DFT results

DFT-HSE06 gives the S_C defect in C [Fd-3m] (lowest formation energy configuration for each q) a thermodynamic transition level ε(+2/+1) relative to the valence band maximum at a hydrostatic volumetric strain of -1.5% of 2.485 eV, a thermodynamic transition level ε(+2/+1) relative to the valence band maximum at a hydrostatic volumetric strain of +1.5% of 2.447 eV, a (+2/+1) transition level above the valence band maximum under -2% biaxial (001) in-plane strain, for the lowest-energy orientation of 2.294 eV, a (+2/+1) transition level above the valence band maximum under +2% biaxial (001) in-plane strain, for the lowest-energy orientation of 1.943 eV, a defect level E(+2/+1) − Ev in the most stable orientation, uniaxially stressed along [110] to -1% strain of 2.391 eV and a defect level E(+2/+1) − Ev in the most stable orientation, uniaxially stressed along [110] to +1% strain of 2.291 eV.
DFT-HSE06 predicts that the Ta_Al defect in 2H-AlN (lowest formation energy configuration for each q) (remark: not checked against measurements) has a thermodynamic transition level ε(+2/+1) relative to the valence band maximum at a hydrostatic volumetric strain of -1.5% of 3.330 eV, a thermodynamic transition level ε(+2/+1) relative to the valence band maximum at a hydrostatic volumetric strain of +1.5% of 3.335 eV, a (+2/+1) charge transition level above the VBM at -2% biaxial strain in the (001) plane of 3.564 eV, a (+2/+1) charge transition level above the VBM at +2% biaxial strain in the (001) plane of 3.113 eV, a defect level E(+2/+1) − Ev in the most stable orientation, uniaxially stressed along [100] to -1% strain of 3.362 eV and a defect level E(+2/+1) − Ev in the most stable orientation, uniaxially stressed along [100] to +1% strain of 3.271 eV.
DFT-HSE06 predicts that a nearest-neighbor B_Ga–F_i pair in wurtzite GaN (lowest formation energy configuration for each q) (remark: not checked against measurements) has a thermodynamic transition level ε(0/-1) relative to the valence band maximum at a hydrostatic volumetric strain of -1.5% of 1.994 eV, a thermodynamic transition level ε(0/-1) relative to the valence band maximum at a hydrostatic volumetric strain of +1.5% of 1.934 eV, a (0/-1) charge transition level above the VBM at -2% biaxial strain in the (001) plane of 1.210 eV, a (0/-1) charge transition level above the VBM at +2% biaxial strain in the (001) plane of 2.555 eV, a defect level E(0/-1) − Ev in the most stable orientation, uniaxially stressed along [100] to -1% strain of 1.936 eV and a defect level E(0/-1) − Ev in the most stable orientation, uniaxially stressed along [100] to +1% strain of 2.124 eV.
DFT-HSE06 predicts that a nearest-neighbor Al_Si–Ga_Si pair in c-Si (lowest formation energy configuration for each q) has a thermodynamic transition level ε(0/-1) relative to the valence band maximum at a hydrostatic volumetric strain of -1.5% of 0.480 eV, a thermodynamic transition level ε(0/-1) relative to the valence band maximum at a hydrostatic volumetric strain of +1.5% of 0.513 eV, a (0/-1) transition level above the valence band maximum under -2% biaxial (001) in-plane strain, for the lowest-energy orientation of 0.415 eV, a (0/-1) transition level above the valence band maximum under +2% biaxial (001) in-plane strain, for the lowest-energy orientation of 0.377 eV, a defect level E(0/-1) − Ev in the most stable orientation, uniaxially stressed along [110] to -1% strain of 0.441 eV and a defect level E(0/-1) − Ev in the most stable orientation, uniaxially stressed along [110] to +1% strain of 0.478 eV.